First-principles data

Within band alignment in G0W0 (on r2SCAN's bands), Cl2S2Ta(001) surface (P-1, no. 2) is found to have an ionisation energy by G0W0 of 6.35 eV and an electron affinity by G0W0 at the most stable face of 3.38 eV.
Within band alignment in G0W0 (on r2SCAN's bands), Ag2O2Pb(22-1) surface (C2/c, no. 15) is found to have an ionisation energy by G0W0 of 4.93 eV and an electron affinity by G0W0 at the most stable face of 2.93 eV.
Within band alignment in G0W0 (on r2SCAN's bands), INbO6(11-20) surface (R-3, no. 148) is found to have an ionisation energy by G0W0 of 9.35 eV and an electron affinity by G0W0 of 6.01 eV.
InO4Sb(100) surface (I4_1md, no. 109) was studied in band alignment in G0W0 (on r2SCAN's bands), where its ionisation energy by G0W0 equals 9.24 eV and its electron affinity by G0W0 at the most stable face equals 6.54 eV.
Cl3InMg(0001) surface (R-3, no. 148) was studied in band alignment in G0W0 (on r2SCAN's bands), where its ionisation energy by G0W0 equals 6.93 eV and its electron affinity by G0W0 at the most stable face equals 2.09 eV.
Within band alignment in G0W0 (on r2SCAN's bands), the (001) surface of RbLiO (P4/nmm) is found to have an ionisation energy by G0W0 of 2.65 eV and an electron affinity by G0W0 of -1.47 eV.
Within band alignment in G0W0 (on r2SCAN's bands), Cd2O6PbTi(0001) surface (R3, no. 146) is found to have an ionisation energy by G0W0 of 6.99 eV and an electron affinity by G0W0 at the most stable face of 4.50 eV.
The (0001) surface of Sc2O2S (P63/mmc) was studied in band alignment in G0W0 (on r2SCAN's bands), where its ionisation energy by G0W0 equals 6.43 eV and its electron affinity by G0W0 at the most stable face equals 2.55 eV.